Relaxed structures from a DFT study of these cases:
- I in place of one Si atom in the top plane of the Si/Ti-terminated Ti5Si3(0001) surface
- I in place of one Si atom 2.6 Å below the Si/Ti-terminated Ti5Si3(0001) surface
- I in place of one Si atom 5.1 Å below the Si/Ti-terminated Ti5Si3(0001) surface

They can include metastable forms, forms that only their symmetry keeps from distorting, and reference structures, such as a clean host or a free molecule. Many lattices were held, and may come from another functional. Learned potentials proposed many of the starting structures, and made any amorphous part.

A slab (1 I, 17 Si and 28 Ti atoms), relaxed in rev-vdW-DF2 with the first 16 atoms held:
46
Lattice="7.4436 0 0 -3.7218 6.4463 0 0 0 26.3" pbc="T T F"
Si 2.915 0 5.5
Ti 5.585 0 5.5
Ti 0.929 1.609 5.5
Si -1.458 2.524 5.5
Si 2.264 3.922 5.5
Ti -2.793 4.837 5.5
Ti 3.722 2.149 6.776
Ti 0 4.298 6.776
Ti 1.858 0 8.052
Si 4.529 0 8.052
Ti -0.929 1.609 8.052
Si 1.458 2.524 8.052
Si -2.264 3.922 8.052
Ti 2.793 4.837 8.052
Ti 3.722 2.149 9.328
Ti 0 4.298 9.328
Si 2.925 0 10.608
Ti 0.924 1.596 10.598
Si -1.46 2.529 10.597
Si 2.259 3.913 10.608
Ti -2.799 4.847 10.618
Ti 1.878 6.445 10.598
Ti 3.728 2.151 11.876
Ti -0.005 4.293 11.876
Ti -0.921 1.595 13.137
Si 1.461 2.525 13.133
Si 0.805 6.444 13.133
Si -2.258 3.91 13.178
Ti 2.793 4.831 13.176
Ti -1.858 6.443 13.176
Ti 3.709 2.136 14.452
Ti 0.018 4.302 14.452
Ti 0.955 1.582 15.624
Ti 1.875 6.41 15.624
Si -1.455 2.52 15.656
Ti -2.847 4.931 15.652
Si 2.241 3.865 15.805
Si -0.746 6.438 15.805
Ti 3.915 2.275 17.186
Ti -0.206 4.193 17.186
Ti -0.719 1.245 17.932
Si 1.522 2.512 18.131
Ti 2.874 4.849 18.115
Ti -1.915 6.382 18.115
Si 0.786 6.384 18.131
I -2.162 3.745 19.377

A slab (1 I, 17 Si and 28 Ti atoms), relaxed in rev-vdW-DF2 with the first 16 atoms held:
46
Lattice="7.4436 0 0 -3.7218 6.4463 0 0 0 26.3" pbc="T T F"
Si 2.915 0 5.5
Ti 5.585 0 5.5
Ti 0.929 1.609 5.5
Si -1.458 2.524 5.5
Si 2.264 3.922 5.5
Ti -2.793 4.837 5.5
Ti 3.722 2.149 6.776
Ti 0 4.298 6.776
Ti 1.858 0 8.052
Si 4.529 0 8.052
Ti -0.929 1.609 8.052
Si 1.458 2.524 8.052
Si -2.264 3.922 8.052
Ti 2.793 4.837 8.052
Ti 3.722 2.149 9.328
Ti 0 4.298 9.328
Si 2.926 0 10.611
Ti 0.924 1.596 10.595
Si -1.46 2.528 10.595
Si 2.259 3.913 10.611
Ti -2.799 4.847 10.623
Ti 1.877 6.444 10.595
Ti 3.731 2.152 11.88
Ti -0.007 4.291 11.88
Ti -0.922 1.596 13.133
Si 1.464 2.522 13.127
Si 0.806 6.439 13.128
Si -2.259 3.912 13.19
Ti 2.796 4.829 13.173
Ti -1.859 6.44 13.173
Ti 3.716 2.13 14.457
Ti 0.019 4.293 14.457
Ti 0.949 1.554 15.595
Ti 1.901 6.402 15.595
Si -1.44 2.493 15.674
Ti -2.818 4.88 15.746
Si 2.236 3.858 15.808
Si -0.737 6.439 15.808
Ti 3.9 2.264 17.135
Ti -0.189 4.201 17.135
Ti -0.688 1.192 17.916
Ti 1.845 0.002 18.145
Si 1.532 2.565 18.077
Ti 2.797 4.849 18.146
Si 0.734 6.402 18.078
I -3.534 6.123 20.369

A slab (1 I, 17 Si and 28 Ti atoms), relaxed in rev-vdW-DF2 with the first 16 atoms held:
46
Lattice="7.4436 0 0 -3.7218 6.4463 0 0 0 26.3" pbc="T T F"
Si 2.915 0 5.5
Ti 5.585 0 5.5
Ti 0.929 1.609 5.5
Si -1.458 2.524 5.5
Si 2.264 3.922 5.5
Ti -2.793 4.837 5.5
Ti 3.722 2.149 6.776
Ti 0 4.298 6.776
Ti 1.858 0 8.052
Si 4.529 0 8.052
Ti -0.929 1.609 8.052
Si 1.458 2.524 8.052
Si -2.264 3.922 8.052
Ti 2.793 4.837 8.052
Ti 3.722 2.149 9.328
Ti 0 4.298 9.328
Si 2.93 0 10.595
Ti 5.605 0 10.589
Ti 0.922 1.594 10.597
Si 5.979 2.531 10.612
Si 2.257 3.915 10.613
Ti -2.8 4.852 10.598
Ti 3.711 2.15 11.882
Ti -0.011 4.297 11.882
Ti 1.827 0 13.069
Si 4.536 0 13.096
Si 1.448 2.525 13.148
Si 5.17 3.921 13.149
Ti 6.502 1.617 13.205
Ti 2.78 4.829 13.206
Ti 3.721 2.201 14.427
Ti 0 4.244 14.427
Ti 0.794 1.665 15.71
Si 5.919 2.578 15.741
Si 2.197 3.867 15.742
Ti 4.516 4.78 15.712
I -0.822 6.446 15.739
Ti 1.979 6.446 15.718
Ti 3.725 2.21 17.231
Ti 0.001 4.234 17.231
Ti 6.504 1.609 18.097
Ti 2.781 4.832 18.099
Ti -1.846 6.445 18.237
Si 1.435 2.48 18.346
Si -2.287 3.963 18.35
Si 0.842 6.445 18.385

A slab (1 I, 17 Si and 28 Ti atoms), relaxed in rev-vdW-DF2 with the first 16 atoms held:
46
Lattice="7.4436 0 0 -3.7218 6.4463 0 0 0 26.3" pbc="T T F"
Si 2.915 0 5.5
Ti 5.585 0 5.5
Ti 0.929 1.609 5.5
Si -1.458 2.524 5.5
Si 2.264 3.922 5.5
Ti -2.793 4.837 5.5
Ti 3.722 2.149 6.776
Ti 0 4.298 6.776
Ti 1.858 0 8.052
Si 4.529 0 8.052
Ti -0.929 1.609 8.052
Si 1.458 2.524 8.052
Si -2.264 3.922 8.052
Ti 2.793 4.837 8.052
Ti 3.722 2.149 9.328
Ti 0 4.298 9.328
Ti -2.805 4.859 10.497
Si 2.916 0.005 10.609
Ti 5.582 0.003 10.63
Ti 0.928 1.614 10.63
Si -1.452 2.516 10.56
Si 2.26 3.923 10.609
Ti 3.682 2.124 11.872
Ti 0.041 4.32 11.872
Si 4.478 0.03 13.185
Ti 1.867 0.143 13.207
Ti -0.88 1.524 13.211
Si 1.457 2.583 13.185
I -2.298 3.98 13.172
Ti 2.664 4.901 13.207
Ti 3.684 2.125 14.504
Ti 0.04 4.319 14.504
Ti 5.596 0 15.72
Ti 0.924 1.6 15.72
Si 2.941 0.005 15.759
Si -1.464 2.535 15.805
Si 2.248 3.902 15.76
Ti -2.808 4.864 15.856
Ti 3.724 2.151 17.204
Ti -0.003 4.298 17.204
Ti 2.783 4.805 18.148
Ti -1.831 6.439 18.148
Ti -0.933 1.616 18.153
Si 1.439 2.486 18.325
Si 0.85 6.444 18.326
Si -2.275 3.941 18.371
